| compound | system | functional | remark | log10(θ) at adsorption-desorption equilibrium for the intact molecule, 250 °C, reactions ignored |
|---|---|---|---|---|
| amorphous SiO2 with 4.1 OH per nm² | (1,3-cyclohexadiene)(p-cymene)ruthenium adsorbed on a full inhibitor layer of acetic acid (bound by AcOH + OH* → C2H3O2* + H2O; 3.4 per nm²), less one molecule per cell,, 1.45 nm² cell, gas at 10 Pa | transition-state theory on ωB97M-V//r2SCAN+rVV10 | not checked against measurements; one patch of a glass that a learned potential made; the slab has a lower form; with estimated vibrations | -6.0 |